ordered Ba0.5Ca0.5SnO3 [No. 225]
functional: DFT-PBE
remark: doubtful
calculated energy gap: 0.80 eV